Task: estimate the r²SCAN molecular dynamics result for the recoil ejection of Cl from the surface of (100) germanium substrate, originally bare with buckled dimers in a p(2×2) pattern, that has taken up 12.5 × 10¹⁴ Cl atoms cm⁻² (single trajectory, topmost Cl bonded to 1 surface Ge atom and given 4.793 eV of kinetic energy along the outward normal, 1.28 nm² supercell, T = 0 K).
Answer: chlorine height increase Δh at 10.25 fs 0.51 Å, chlorine height increase Δh at 22.34 fs 1.04 Å, chlorine height increase Δh at 36.59 fs 1.56 Å, chlorine height increase Δh at 53.71 fs 2.06 Å, chlorine height increase Δh at 73.73 fs 2.54 Å and chlorine height increase Δh at 100.05 fs 3.08 Å

Q: What does ωB97X-D3(BJ) give for the reactant complex of the gas-phase ligand exchange Ta(C2H5)(CH3)3Cl + Zn(C2H5)2 → Ta(C2H5)2(CH3)3 + Zn(C2H5)Cl (singlet)?
A: The Zn–Cl separation for the bond created by the reaction is 2.86 Å and the Mayer bond index of the Zn-Cl bond that the reaction creates is 0.12.

Q: What does rev-vdW-DF2 give for the reaction Al(N(CH3)2)2(Cp)* → Al(N(CH3)2)(Cp)* + N(CH3)2* on Al/Cu-terminated η2-CuAl(001) (axes b < c < a) (remark: this method puts whole depositions too far uphill; an adsorbate's ring lies on the surface, and has nearly left its metal)?
A: The reaction energy for separately adsorbed reactants and products is 0.29 eV.

Q: What does r²SCAN+rVV10 give for a surface Ir atom (bonded to O and 9 Ir, and to C of the adsorbate; 1.1 Å below the adsorbate-free surface's top heavy atom) beside intact adsorbed Co(CO)3(NO) on Ir(111) with one fcc-bound O atom per four top-layer Ir atoms (2×2 periodicity) (adsorbed at an areal density of 0.98/nm²) (remark: partly dissociated, with a bond stretched by over 18%; at best metastable, as a reacted form is lower)?
A: The d_Ir-O is 2.06 Å, the shortest Ir–Ir bond is 2.61 Å, the maximum bond distance r_max(Ir–Ir) is 2.83 Å and the r(Ir_surf–C_ads) is 2.11 Å.

Q: What does r²SCAN on HSE06 geometries give for Mg on In's site next to interstitial F in bixbyite In2O3 (space group Ia-3) (charge -1, spin 1/2, on the In site with 6 O at a mean 2.18 Å, about C1 symmetry, nucleus: O with 1 Mg at 2.01 Å and 2 In at 2.18 to 2.26 Å, with the most spin) (remark: a lower, rearranged state exists; in a test radical the isotropic part was over 25% off the all-electron value)?
A: The isotropic part of the ¹⁷O hyperfine tensor is -100 MHz and the anisotropic ¹⁷O hyperfine coupling constant b (A∥ = a + 2b) is -124 MHz.

Task: estimate the PBEsol ΔSCF on r²SCAN+rVV10 geometries result for a Si atom (in C2H7O2Si; bonded to 2 O and C, and to O of the surface) of the adsorbed product of the step O-SiMe(OMe)2* + H2O → O-SiMe(OH)(OMe)* + MeOH (earlier: SiMe(OMe)3 binds at O-H and loses OMe as MeOH) on am-SiO2 with a surface OH concentration of 4.1 per nm² (adsorbed at an areal density of 0.69/nm²) (remark: its lab check passed, but had no case like this; one small patch, and a learned potential made the glass; the surface is metastable, as it has a lower form; the product may have lower forms).
Answer: Si 2p3/2 BE (vs. E_vac of the adsorbate-free surface, one-point calibration to experiment) 107.67 eV and ΔBE(Si 2p3/2) vs. the substrate peak -0.92 eV

Q: What does PBEsol on r²SCAN geometries give for an excess Sn atom in a SiC:H dielectric with 42% H (+1 charge state, Fermi level at the middle of the gap, averaged over supercells using the most stable site in each) (remark: not checked against measurements; the glass is a bond-switching model)?
A: The heat of solution relative to bulk Sn is 2.92 eV and the solution energy relative to an isolated Sn atom is -0.64 eV.

Q: What does r2SCAN give for InSb (F-43m) at a substitutional Ge doping level of 9.0×10²⁰ cm⁻³ (In-site dopant fraction x = 6.25%) (ordered doping with neutral centers, lattice parameters constrained to undoped r2SCAN+rVV10 values, excluding spin-orbit coupling) (remark: the same calculation in HSE06 missed its lab check)?
A: The calculated ΔEg (undoped host, same electron density, jellium background) is -0.004 eV.

Task: estimate the ωB97M-V//ωB97X-D3(BJ) result for gaseous As(SMe)2 (name: bis(methanethiolato)arsenic) (remark: not checked against measurements).
Answer: adiabatic ionization potential 6.81 eV

Task: estimate the r²SCAN+rVV10//rev-vdW-DF2 result for the reaction H2O2* → 2 OH* on Rh(111) precovered with 2.5 Me-amd per nm² (1.57 nm² cell, Me-amd: N,N'-dimethylacetamidinate) (remark: the same calculation in rev-vdW-DF2 missed its lab check on clean surfaces' barriers; the slab's lower magnetic state isn't used; the clean surface's value is doubtful; the clean surface's cell may differ in width).
Answer: transition-state destabilisation relative to the clean surface, both energies referenced to the gas (positive = less stable) -0.15 eV

Task: estimate the r²SCAN+rVV10 result for Ni(i) in InAs (remark: a lower state may be missing).
Answer: number of unpaired spins in charge state +1 1 and on-site magnetic moment of Ni in the +1 charge state, integrated over the PAW sphere 0.61 μB

Task: estimate the HISS result for H interstitial in amorphous In-Sc-O (In:Sc = 5:1) (remark: a learned potential made the glass; leaves out levels buried in the valence band).
Answer: inter-site standard deviation of the occupied Kohn-Sham eigenvalue of H, charge -1 0.25 eV